First-principles data

With LAK on r²SCAN geometries, we obtain for a Ga atom (bonded to 4 O at 1.84 to 1.85 Å) in non-crystalline InGaZnO₄ (melt-quench model no. 2, without defects) (remark: such values missed their lab check; a learned potential made the glass) a C_Q (e²qQ/h) of ⁷¹Ga of 11.2 MHz.
With r²SCAN with semicore states, we obtain for a Ga atom (bonded to 4 O at 1.83 to 1.85 Å) in amorphous indium gallium oxide with an atomic In:Ga ratio of 1:1 (melt-quench model no. 4, without defects) (remark: such values missed their lab check; a learned potential made the glass) a C_Q (e²qQ/h) of ⁷¹Ga of 14.0 MHz.
Calculations on a Ga atom (bonded to 5 O at 1.85 to 2.04 Å) (the lower in coupling of 2 such) in amorphous In-Ga-Zn oxide (In:Ga:Zn = 1:2:1) (defect-free, quenched sample 2) with LAK on r²SCAN geometries (remark: such values missed their lab check; a learned potential made the glass) yield a C_Q (e²qQ/h) of ⁷¹Ga of -5.0 MHz.
Calculations on a Ga atom (bonded to 4 O; to 5 O without the defect; 2.11 Å from the defect) at an O vacancy (charge +2; the missing O was bonded to 3 Ga; nearest metals Ga at 1.9 Å, Ga at 2.1 Å, Ga at 2.3 Å, Ga at 3.0 Å and Ga at 3.1 Å) in non-crystalline Ga₂O₃ with DFT (r2SCAN) (remark: such values missed their lab check; a learned potential made the glass; includes a lasting rearrangement of the glass) yield a C_Q (e²qQ/h) of ⁷¹Ga of 16.8 MHz and an EFG asymmetry parameter η of 0.26.
Calculations on a Ga atom (bonded to 4 O at 1.77 to 1.88 Å) in amorphous In-Ga-Zn-O (In:Ga:Zn = 2:3:1) (melt-quench model no. 1, without defects) with r²SCAN with semicore states (remark: such values missed their lab check; a learned potential made the glass) yield a C_Q (e²qQ/h) of ⁷¹Ga of -15.5 MHz.
Calculations on a Ga atom (bonded to 5 O at 1.87 to 2.03 Å) in amorphous In-Ga oxide (In:Ga = 1:5) (defect-free, quenched sample 2) with HSE06 on r²SCAN geometries (remark: such values missed their lab check; a learned potential made the glass) yield a C_Q (e²qQ/h) of ⁷¹Ga of 9.4 MHz.
With DFT (r2SCAN), we obtain for a Ga atom (bonded to 4 O at 1.81 to 1.94 Å) in amorphous In-Ga-Zn-O (In:Ga:Zn = 3:1:2) (melt-quench model no. 6, without defects) (remark: such values missed their lab check; a learned potential made the glass) a C_Q (e²qQ/h) of ⁷¹Ga of 17.1 MHz and an EFG asymmetry parameter η of 0.23.
With DFT (r2SCAN), we obtain for a Ga atom (bonded to 4 O; 3.99 Å from the defect) at an O vacancy holding one H (charge +1; as H on metal; the missing O was bonded to 3 In; nearest metals In at 2.0 Å, In at 2.2 Å, In at 2.2 Å, Ga at 3.0 Å and Zn at 3.1 Å) in amorphous In-Ga-Zn-O (In:Ga:Zn = 4:2:3) (remark: such values missed their lab check; a learned potential made the glass) a C_Q (e²qQ/h) of ⁷¹Ga of 23.7 MHz and an EFG asymmetry parameter η of 0.30.
With HSE06 on r²SCAN geometries, we obtain for a Ga atom (bonded to 4 O at 1.81 to 1.94 Å) in amorphous In-Ga-Zn-O (In:Ga:Zn = 3:2:1) (melt-quench model no. 2, without defects) (remark: such values missed their lab check; a learned potential made the glass) a C_Q (e²qQ/h) of ⁷¹Ga of 27.4 MHz.
With LAK on r²SCAN geometries, we obtain for a Ga atom (bonded to 5 O; 3.55 Å from the defect) at interstitial H (charge +1; as a hydroxyl; nearest metals Zn at 2.5 Å, In at 2.5 Å, Zn at 2.8 Å, In at 2.8 Å and Zn at 2.8 Å) in amorphous In-Ga-Zn-O (In:Ga:Zn = 1:3:6) (remark: such values missed their lab check; a learned potential made the glass) a C_Q (e²qQ/h) of ⁷¹Ga of 20.5 MHz.
Calculations on a Ga atom (bonded to 4 O at 1.80 to 1.90 Å) in amorphous Ga-Zn oxide (Ga:Zn = 2:1) (defect-free, quenched sample 1) with r²SCAN with semicore states (remark: such values missed their lab check; a learned potential made the glass) yield a C_Q (e²qQ/h) of ⁷¹Ga of -25.0 MHz.
Calculations on a Ga atom (with a share of the trapped electrons; neighbours O at 1.88, 1.90 and 1.98 Å; nearest metal Ga at 2.57 Å; 1.41 Å from the defect) at an O vacancy (charge 0; the missing O was bonded to 3 Ga; nearest metals Ga at 1.4 Å, Ga at 1.7 Å, Ga at 1.9 Å, Zn at 3.5 Å and Zn at 3.5 Å) in amorphous In-Ga-Zn-O (In:Ga:Zn = 1:3:2) with LAK on r²SCAN geometries (remark: such values missed their lab check; a learned potential made the glass) yield a C_Q (e²qQ/h) of ⁷¹Ga of 23.6 MHz and an EFG asymmetry parameter η of 0.51.
Calculations on a Ga atom (bonded to 5 O; 3.69 Å from the defect) at interstitial H (charge -1; as H on metal; nearest metals Zn at 1.5 Å, Zn at 1.9 Å, Zn at 2.3 Å, In at 2.7 Å and Zn at 3.3 Å) in amorphous In-Ga-Zn-O (In:Ga:Zn = 2:1:2) with DFT (r2SCAN) (remark: such values missed their lab check; a learned potential made the glass; usually not the lowest form at this charge; includes a lasting rearrangement of the glass) yield a C_Q (e²qQ/h) of ⁷¹Ga of -11.6 MHz and an EFG asymmetry parameter η of 0.63.
Calculations on a Ga atom (bonded to 3 O and 1 H; to 4 O without the defect; 1.73 Å from the defect) at an O vacancy holding one H (charge +1; as H on metal; the missing O was bonded to 3 Ga; nearest metals Ga at 1.7 Å, Ga at 2.0 Å, Ga at 2.7 Å, Zn at 3.2 Å and Zn at 3.2 Å) in amorphous gallium zinc oxide with an atomic Ga:Zn ratio of 1:1 with LAK on r²SCAN geometries (remark: such values missed their lab check; a learned potential made the glass) yield a C_Q (e²qQ/h) of ⁷¹Ga of 24.8 MHz.
With LAK on r²SCAN geometries, we obtain for a Ga atom (bonded to 4 O; to 5 O without the defect; 1.70 Å from the defect) at an O vacancy (charge 0; the missing O was bonded to 2 In and 2 Ga; nearest metals Ga at 1.5 Å, Ga at 1.7 Å, In at 2.3 Å, In at 2.4 Å and Ga at 3.4 Å) in amorphous In-Ga-Zn oxide (In:Ga:Zn = 4:1:1) (remark: such values missed their lab check; a learned potential made the glass; the structure isn't a minimum in HSE06) a C_Q (e²qQ/h) of ⁷¹Ga of 13.8 MHz.
Calculations on a Ga atom (bonded to 6 O; to 5 O without the defect; 3.71 Å from the defect) at an O vacancy (charge +2; the missing O was bonded to 1 In and 2 Ga; nearest metals Ga at 2.1 Å, Ga at 2.3 Å, Ga at 2.5 Å, In at 2.9 Å and Ga at 2.9 Å) in amorphous In-Ga-Zn-O (In:Ga:Zn = 1:4:1) with DFT (r2SCAN) (remark: such values missed their lab check; a learned potential made the glass) yield a C_Q (e²qQ/h) of ⁷¹Ga of -20.1 MHz and an EFG asymmetry parameter η of 0.59.
Calculations on a Ga atom (bonded to 4 O at 1.82 to 1.88 Å) in amorphous In-Ga-Zn-O (In:Ga:Zn = 2:2:1) (melt-quench model no. 2, without defects) with r²SCAN with semicore states (remark: such values missed their lab check; a learned potential made the glass) yield a C_Q (e²qQ/h) of ⁷¹Ga of -15.0 MHz.
Calculations on a Ga atom (bonded to 5 O; to 4 O without the defect; 2.91 Å from the defect) at interstitial H (charge -1; as a hydroxyl; nearest metals In at 2.6 Å, In at 2.7 Å, Ga at 2.9 Å, Ga at 3.0 Å and Ga at 3.2 Å) in amorphous In-Ga oxide (In:Ga = 1:2) with HSE06 on r²SCAN geometries (remark: such values missed their lab check; a learned potential made the glass; metals trap two of the electrons, and in HSE06 such forms are almost never as stable as charge +1; includes a lasting rearrangement of the glass; the sign means little, as η is near 1) yield a C_Q (e²qQ/h) of ⁷¹Ga of 17.2 MHz.
With LAK on r²SCAN geometries, we obtain for a Ga atom (bonded to 5 O at 1.88 to 2.01 Å) (the higher in coupling of 2 such) in amorphous gallium zinc oxide with an atomic Ga:Zn ratio of 5:1 (melt-quench model no. 1, without defects) (remark: such values missed their lab check; a learned potential made the glass) a C_Q (e²qQ/h) of ⁷¹Ga of 21.1 MHz.
Calculations on a Ga atom (bonded to 4 O; 3.91 Å from the defect) at an O vacancy (charge 0; the missing O was bonded to 2 Ga and 1 Zn; nearest metals Ga at 1.4 Å, Ga at 1.6 Å, Zn at 1.7 Å, Zn at 3.3 Å and Zn at 3.4 Å) in amorphous gallium zinc oxide with an atomic Ga:Zn ratio of 1:5 with HSE06 on r²SCAN geometries (remark: such values missed their lab check; a learned potential made the glass) yield a C_Q (e²qQ/h) of ⁷¹Ga of -20.9 MHz.
Calculations on a Ga atom (bonded to 4 O; 3.89 Å from the defect) at an O vacancy holding two H (charge +2; as one H on metal and a hydroxyl; the missing O was bonded to 1 Ga and 3 Zn; nearest metals Ga at 1.9 Å, Zn at 1.9 Å, Zn at 2.1 Å, Zn at 2.8 Å and Zn at 3.3 Å) in amorphous gallium zinc oxide with an atomic Ga:Zn ratio of 1:2 with HSE06 on r²SCAN geometries (remark: such values missed their lab check; a learned potential made the glass; the sign means little, as η is near 1) yield a C_Q (e²qQ/h) of ⁷¹Ga of -17.0 MHz.